Calculated properties

low-density amorphous structure of InGaZnO4 at 4.75 grams per cubic centimetre, O atom (neighbours Zn at 1.90 Å (which has 4 O), In at 2.07 Å (4 O), In at 2.15 Å (5 O); 2.91 Å from the defect) at an O vacancy holding two H (charge 0; as two H on metals; the missing O was bonded to 2 In and 1 Ga; nearest metals Ga at 1.9 Å, In at 2.3 Å, In at 2.3 Å, In at 3.5 Å and Zn at 4.0 Å) by r2SCAN ΔSCF (remark: not checked against measurements; a learned potential made the glass) → O 1s core-level binding energy shift relative to the O average in the defect-free film -0.26 eV